Compound, Space group, Theory, Density ρ [g/cm^3], Decomposition energy (negative if stable) [meV per atom], Cohesive energy [eV atom⁻¹], Electronic DOS g(E_F) [per eV per atom]
titanium chromium cobalt silicide (Ti3CrCo4Si4), P-62m, r2SCAN meta-GGA, 5.98, 42, 5.22, 0.54